DFT results

At the r²SCAN+rVV10 level, the reaction Si-O + HCl → Si-Cl + H-O of one molecule with one Si-O bond in borosilicate glass with four B to 15 Si (modelled as Si30B8O72) (at one 1.62 Å bond picked for a low transition state, with the attacked Si bonded to 4 O, and the leaving O to 1 B and 1 Si at an angle of 136° to the bond, in the product) (remark: the glass is a bond-switching model) shows a Bader charge on the attacked Si atom of 3.18 e, a net atomic charge of the leaving O from Bader analysis of -1.45 e, a Bader charge of the chlorine from the molecule of -0.74 e and a Bader charge of the transferred hydrogen of 0.64 e.
According to r²SCAN+rVV10, the reaction Si-O + HCl → Si-Cl + H-O of one molecule with one Si-O bond in a-Zn₂SiO₄ (unperturbed glass, typical 1.61 Å Si–O bond, attacked Si bonded to 4 O, the O that leaves bonded to 1 Si and 2 Zn at 108° and 143° to the bond) (remark: a learned potential made the glass) has a Bader charge on the attacked Si atom of 3.22 e and a net atomic charge of the leaving O from Bader analysis of -1.48 e.
At the r²SCAN+rVV10 level, the reaction Si-H + NH3 → Si-NH2 + H2 of one molecule with one Si-H bond in silicon (amorphous, hydrogenated, 10 at.% H, cell formula H₁₂Si₁₀₈) (at one 1.51 Å bond picked for a low product, with the attacked Si bonded to 1 H and 3 Si, and the leaving H to 1 Si, at the transition state) (remark: a learned potential made the glass; the highest of 2 saddles) shows a Bader charge on the attacked Si atom of 0.31 e, a net atomic charge of the leaving H from Bader analysis of -0.43 e, a Bader charge of the nitrogen from the molecule of -1.48 e and a Bader charge of the transferred hydrogen of 0.35 e.
According to r²SCAN+rVV10, the reaction Si-O + H2S → Si-SH + H-O of one molecule with one Si-O bond in a-HfSiO₄ (at the top of the reaction barrier for one typical 1.62 Å bond, first shell of attacked Si: 4 O, of departing O: 2 Si, starting angle at O 138°) (remark: a learned potential made the glass) has a Bader charge on the attacked Si atom of 3.16 e, a net atomic charge of the leaving O from Bader analysis of -1.53 e, a Bader charge of the sulfur from the molecule of -0.44 e and a Bader charge of the transferred hydrogen of 0.49 e.
At the r²SCAN+rVV10 level, the reaction Si-O + HBr → Si-Br + H-O of one molecule with one Si-O bond in amorphous SiOCN with 11 at.% H (Si₄₀O₄₀N₁₈C₁₀H₁₄ model) (product state for one representative 1.62 Å bond, attacked Si coordinated to 3 O and 1 N, leaving O coordinated to 2 Si at 120° to that bond) (remark: the glass is a bond-switching model; the attacked bond doesn't fully break) shows a Bader charge on the attacked Si atom of 3.12 e, a net atomic charge of the leaving O from Bader analysis of -1.54 e, a Bader charge of the bromine from the molecule of -0.66 e and a Bader charge of the transferred hydrogen of 0.68 e.
At the r²SCAN+rVV10 level, the reaction Si-O + H2 → Si-H + H-O of one molecule with one Si-O bond in a-Hf₂Si₂O₅N₂ (at one 1.64 Å bond picked for a low transition state, with the attacked Si bonded to 3 O and 1 N, and the leaving O to 1 Si and 2 Hf at angles of 90° and 138° to the bond, at the transition state) (remark: a learned potential made the glass; other bonds change too; the attacked bond doesn't fully break) shows a Bader charge on the attacked Si atom of 3.18 e, a net atomic charge of the leaving O from Bader analysis of -1.47 e, a QTAIM charge of the molecule's attacking H atom of -0.55 e and a Bader charge of the transferred hydrogen of 0.52 e.
According to r²SCAN+rVV10, the reaction Si-O + H2S → Si-SH + H-O of one molecule with one Si-O bond in organosilicate glass (SiCOH) with one methyl group to each Si (modelled as Si22C22O33H66) (at one 1.64 Å bond picked for a low transition state, with the attacked Si bonded to 3 O and 1 C, and the leaving O to 2 Si at an angle of 127° to the bond, in the product) (remark: the glass is a bond-switching model) has a Bader charge on the attacked Si atom of 3.02 e, a net atomic charge of the leaving O from Bader analysis of -1.48 e, a Bader charge of the sulfur from the molecule of -0.69 e and a Bader charge of the transferred hydrogen of 0.62 e.
At the r²SCAN+rVV10 level, the reaction Si-N + HCl → Si-Cl + H-N of one molecule with one Si-N bond in amorphous Si2N2O (at one 1.72 Å bond picked for a low transition state, with the attacked Si bonded to 1 O and 3 N, and the leaving N to 3 Si at angles of 87° and 122° to the bond, at the transition state) (remark: a learned potential made the glass; the highest of 2 saddles; the attacked bond doesn't fully break) shows a Bader charge on the attacked Si atom of 3.13 e, a net atomic charge of the leaving N from Bader analysis of -2.17 e, a Bader charge of the chlorine from the molecule of -0.61 e and a Bader charge of the transferred hydrogen of 0.43 e.
At the r²SCAN+rVV10 level, the reaction Si-H + HBr → Si-Br + H2 of one molecule with one Si-H bond in a-SiC:H with 42 at.% H (modeled as Si₄₀C₄₄H₆₀) (at one 1.49 Å bond picked for a low product, with the attacked Si bonded to 1 H and 3 C, and the leaving H to 1 Si, at the transition state) (remark: the glass is a bond-switching model) shows a Bader charge on the attacked Si atom of 2.73 e, a net atomic charge of the leaving H from Bader analysis of -0.36 e, a Bader charge of the bromine from the molecule of -0.58 e and a Bader charge of the transferred hydrogen of 0.19 e.
According to r²SCAN+rVV10, the reaction Si-N + H2 → Si-H + H-N of one molecule with one Si-N bond in a-Si₄O₅N₂ (at one 1.84 Å bond picked for a low transition state and for a low product, with the attacked Si bonded to 3 O and 1 N, and the leaving N to 3 Si at angles of 110° and 142° to the bond, at the transition state) (remark: a learned potential made the glass) has a Bader charge on the attacked Si atom of 3.14 e, a net atomic charge of the leaving N from Bader analysis of -2.14 e, a QTAIM charge of the molecule's attacking H atom of -0.17 e and a Bader charge of the transferred hydrogen of 0.10 e.
At the r²SCAN+rVV10 level, the reaction Si-H + HBr → Si-Br + H2 of one molecule with one Si-H bond in silicon-rich hydrogenated amorphous silicon nitride (SiN:H) with 13% H (modelled as Si52N56H16) (at one 1.48 Å bond picked as typical, with the attacked Si bonded to 1 H, 2 N and 1 Si, and the leaving H to 1 Si, before the molecule comes) (remark: the glass is a bond-switching model) shows a Bader charge on the attacked Si atom of 1.90 e and a net atomic charge of the leaving H from Bader analysis of -0.66 e.